[r²SCAN+rVV10] Eu2Zn2As3 (C2/m), (100) surface: E_surf = 0.74 J/m^2
[DFT-r2SCAN] tetragonal BeCa₂Si₂O₇ (P-42₁m, no. 113): magnetic moment = 0.00 μ_B/atom
[DFT-HSE06] monoclinic BaBeAsO₄F (Cc, no. 9): calculated band-gap energy = 6.69 eV
[DFT-r2SCAN] orthorhombic NbZrGe (Pnma, no. 62): modulus of elasticity in shear = 90 GPa, Young's modulus E = 227 GPa
[DFT-r2SCAN] cubic Ne₆₃Li (Fm-3m, no. 225) (remark: the magnetic order is undecided): magnetic moment = 0.02 μ_B/atom
[DFT-r2SCAN] G-phase Ni₁₆V₆Si₇: calculated band-gap energy = 0.00 eV
[RPBE] C14 Laves phase Zn₂Mg: ΔE_ads(OH) at the RPBE level = -1.33 eV, ΔE_Cl (RPBE) = -1.76 eV, RPBE adsorption energy of Cl relative to that of OH = -0.433 eV
[DFT-r2SCAN] grossular (Al₂Ca₃Si₃O₁₂): density ρ = 3.61 g/cm³, decomposition energy (negative if stable) = -28 meV per atom, cohesive energy = 6.38 eV atom⁻¹ [experiment: density 3.53 g/cm³ (grossularite (garnet))]